We ran rigid-ion Morse (force field) on ordered Sr0.5Ca0.5O (R-3m) (remark: without LO-TO splitting) and found that its highest optical phonon frequency at Γ is 509 cm^-1.

We ran DFT (r2SCAN) on CuAuSn (P4/nmm) and found that its calculated density is 10.79 g/cm^3, its ⟨dNN⟩ is 2.668 Å, its length of lattice vector a is 4.548 Å, its cell parameter along the c axis is 5.643 Å and its Au-site bond length averaged over the 4 nearest neighbours is 2.652 Å.

When Mg4Te3O (P-43m) is calculated with hybrid DFT (HSE06), the stiffness matrix element C44 is 20.93 GPa, the Poisson's ratio νH in the Hill approximation is 0.341, the polycrystalline longitudinal sound velocity is 4.302 km s⁻¹, the polycrystalline transverse sound velocity is 2.112 km s⁻¹ and the elastic-constant Debye temperature TD is 237.7 K.

When AgPt3 (Pmmm) is calculated with HSE12s, the calculated band gap Eg is 0.0 eV.

We ran r2SCAN+D4 on Na3BaCa2P2Sb (Amm2) and found that its V/N is 26 Å³/atom.

When RuCd2 (P4/mmm) is calculated with hybrid DFT (HSE06), the B0 is 90 GPa.

When Te4AsP3Cl4 (P3m1) is calculated with PBEsol+D3 (remark: doubtful: it relaxed to a cell whose proportions differ from the given one's by over 8%), the harmonic mean of the directional hole effective masses is 0.878 m₀, the highest Γ-point phonon frequency of the simulation cell is 340.5 cm^-1 and the excess enthalpy over a mechanical mixture of P3m1 TeAsCl and P3m1 TePCl is 2.092 meV per atom.

We ran HSE06+BSE on CsRb2MgBr5 (Immm) and found that its refractive index at λ = 589 nm from the Bethe–Salpeter equation is 1.852.